orthorhombic Ba2Sn(010) in Pnma, t_film = 5.7 Å by DFT (PBE) => work function 1.97 eV
hexagonal ZrCo6Ge6(10-11) in P6/mmm, t_film = 11.5 Å by DFT (PBE) => work function 4.77 eV
monoclinic MgPb(001) in C2/m, t_film = 10.7 Å by DFT (PBE) => work function 3.83 eV
orthorhombic W3GeSi5(010) in Fmm2, t_film = 6.9 Å by DFT (PBE) => work function 4.35 eV
AlCu, slab model of the (11-20) surface, approximately 10 Å thick, with In on the outermost Al sites by DFT (PBEsol) => work function 4.21 eV
cubic CoCu3(110) in Fm-3m, t_film = 4.1 Å by DFT (PBE) => work function 4.71 eV
Li2GaPTe, slab model of the (110) surface, ~10 Å thick, indexed on the ordered crystal's axes, outermost Li replaced by Ag by DFT (PBEsol) => work function 4.75 eV
monoclinic ordered Hf0.5Zr0.5S1.5Te0.5 in Cm, two-dimensional crystal, 2-layer stack by rVV10 (remark: doubtful) => work function 5.14 eV
C49 HfGe2(001), t_film = 9.3 Å by DFT (r2SCAN) => work function 4.30 eV
orthorhombic CoB(001) in Pnma, t_film = 7.8 Å by DFT (PBEsol) => work function 5.19 eV
PdNiSi2 in Pmn21, (100) surface, 10.2 Å film by DFT (PBE) => work function 4.70 eV
YCu in Pm-3m, (110) surface, 4.8 Å film by DFT (LDA) => work function 3.35 eV